When Co on Ru(0001)-supported pseudomorphic bilayer Mo (one adatom) is calculated with RPBE (remark: not checked against measurements; functionals disagree on its spin; the added element's arrangement is assumed), the hopping diffusion barrier in the easiest direction is 0.222 eV and the hopping diffusion barrier in the second easiest direction is 0.416 eV.
We ran rev-vdW-DF2 on a single Re atom adsorbed on Si(111) with a monolayer of Cl (one atop each top-layer Si atom) (remark: the same calculation in r2SCAN+rVV10 missed its lab check on barriers; it has partly or wholly broken a bond of the surface; assumes that the spin changes freely along the path) and found that its hopping diffusion barrier in the easiest direction is 0.934 eV.
We ran rev-vdW-DF2 on a single P atom adsorbed on monolayer 1T-ZrS2 (remark: the same calculation in r2SCAN+rVV10 missed its lab check on barriers) and found that its hopping diffusion barrier in the easiest direction is 0.330 eV.
When a Na monomer on Cu(111) is calculated with DFT (PBEsol) (remark: the same calculation in r2SCAN+rVV10 missed its lab check on barriers; a barrier under about 0.01 eV isn't resolved), the hopping diffusion barrier in the easiest direction is 0.006 eV.
When a Mn monomer on Mo(211) is calculated with DFT (PBEsol) (remark: the same calculation in r2SCAN+rVV10 missed its lab check on barriers), the hopping diffusion barrier in the easiest direction is 0.386 eV, the hopping diffusion barrier in the second easiest direction is 1.592 eV and the barrier for exchange with a surface atom is 1.386 eV.
We ran DFT (PBEsol) on a single Ru atom adsorbed on the Pt(111) surface at 1/4 ML C coverage (remark: not checked against measurements; the added element's arrangement is assumed) and found that its hopping diffusion barrier in the easiest direction is 1.613 eV.
We ran r2SCAN+rVV10 on a single Mo adatom on Al(111) with In in a quarter of its top layer (remark: not checked against measurements; the adatom is metastable, as it's lower once it enters or rearranges the surface; functionals disagree on its spin; the added element's arrangement is assumed) and found that its hopping diffusion barrier in the easiest direction is 0.726 eV and its barrier for exchange with a surface atom is 0.732 eV.
We ran DFT (PBEsol) on a Ge monomer on Mg(0001) (remark: the same calculation in r2SCAN+rVV10 missed its lab check on barriers) and found that its hopping diffusion barrier in the easiest direction is 0.109 eV and its barrier for exchange with a surface atom is 0.364 eV.
When a single Na adatom on monolayer 1T-SnS2 is calculated with r2SCAN+rVV10 (remark: this method missed its lab check on barriers; may depend on the cell and k-mesh), the hopping diffusion barrier in the easiest direction is 0.118 eV.